(100) Ti8In surface (I4/mmm, no. 139), film thickness 4.4 Å; DFT (PBEsol); theoretical band gap: 0.00 eV
PdGeSe4 (P2/m, no. 10), 2D sheet, 1 monolayer; vdW-DF-cx; theoretical band gap: 0.37 eV
(110) RuPtP surface (F-43m, no. 216), film thickness 11.8 Å; hybrid DFT (HSE06); theoretical band gap: 0.00 eV
GaAl3P3Bi (R3m); r2SCAN+D3(BJ); theoretical band gap: 0.53 eV
(311) fluorite-type PtSn2 surface, film thickness 9.7 Å; hybrid DFT (HSE06); theoretical band gap: 0.00 eV
V5W2Cr (I4/mmm); DFT (PBEsol); theoretical band gap: 0.00 eV
(110) Mg3MoN4 surface (C2/m, no. 12), film thickness 11.2 Å; AM05; theoretical band gap: 1.80 eV
KLi2LuSb2 (C2/m, no. 12); M06-SX; theoretical band gap: 0.98 eV
Zr2PtGe, (010) film, about 8 Å thick (on the ordered crystal's own axes), with Au for the outermost Pt; DFT (PBEsol); theoretical band gap: 0.00 eV
(10-10) SrAu4CuGa2 surface (R-3m, no. 166), film thickness 6.3 Å; hybrid DFT (HSE06); theoretical band gap: 0.00 eV
(100) Sr2Pd2Al surface (Fdd2, no. 43), film thickness 7.7 Å; r2SCAN+rVV10; theoretical band gap: 0.00 eV
(11-20) Y2ScN3 surface (P-3m1, no. 164), film thickness 10.0 Å; hybrid DFT (HSE06); theoretical band gap: 1.58 eV
(110) anatase-type ZrO2 surface, film thickness 5.7 Å; DFT (PBEsol); theoretical band gap: 3.89 eV; vs measured: bulk ZrO2 (phase not stated): band gap = 5.6 eV
Sc6CuTe2 (P-62m, no. 189); LAK; theoretical band gap: 0.00 eV
Bi4Se2S (C2/m, no. 12); SCAN+rVV10; theoretical band gap: 0.00 eV
(11-20) Cd2SnS2Se surface (P3m1, no. 156), film thickness 9.9 Å; hybrid DFT (HSE06); theoretical band gap: 0.94 eV
(10-10) MgYPd surface (P-62m, no. 189), film thickness 19.2 Å; hybrid DFT (HSE06); theoretical band gap: 0.00 eV
VRh3 (Pm-3m, no. 221); r2SCAN+D3(BJ); theoretical band gap: 0.00 eV
TlCdF2Br (P4mm, no. 99); HSE12s; theoretical band gap: 3.80 eV
(11-20) RbScTe2 surface (R-3m, no. 166), film thickness 8.5 Å; DFT (LDA); theoretical band gap: 1.33 eV
Rb2TeBr4I2 (I4/m); DSH; theoretical band gap: 3.04 eV
(001) monoclinic NiTi surface, film thickness 13.9 Å; HSE12s; theoretical band gap: 0.00 eV; vs measured: bulk NiTi (martensite, P21/m): band gap = 0 eV (metallic, no gap)
(100) NbPt2 surface (Immm, no. 71), film thickness 4.2 Å; DFT (PBEsol); theoretical band gap: 0.00 eV
(110) Ni3InAl2 surface (P4/mmm, no. 123), film thickness 4.1 Å; r2SCAN+rVV10; theoretical band gap: 0.00 eV